Simulation summary

With r²SCAN+rVV10, we obtain for WSn₇Pb₈Te₁₆ [Cm, No. 8] (remark: the magnetic order is undecided) a magnetic moment of 0.12 μB/atom. Calculations on the (150) surface of BaMgO2 [Cmcm] with r2SCAN yield a surface energy of 0.82 J/m2. With r²SCAN+rVV10, we obtain for Mg₄Bi₂O₉ [P3̄c1, No. 165] (face: (0 0 1)) a surface energy of the lowest termination of (001) of 1.04 J/m². Calculations on GaGeO₃ [R3̄, No. 148] with r2SCAN yield a density of 6.51 g/cm³, an energy above competing phases of 430 meV/atom and a cohesive energy of 4.48 eV/atom.